crystal  symmetry  functional  remark  E_form [eV/atom]
TiV2Ru  Immm  hybrid DFT (HSE06)  -  -0.50
LiAlS2  I-42d  rVV10  -  -1.44
Zr4PdAg  P4/mmm  DFT-PBEsol  -  -0.31
Ir4GeSi  P4/mmm  MACE-MPA-0 (machine-learned potential)  -  -0.28
NbTaRuC  P-6m2  DFT (r2SCAN)  -  -0.46
Bi2InS4Cl  C2/m  r2SCAN+D3(BJ)-ATM  doubtful: it includes the strain energy of another functional's geometry  -0.76
SrYAgSe3  Cmcm  DFT-PBEsol  -  -1.53
KMgSb  P4/nmm  DFT (r2SCAN)  -  -0.74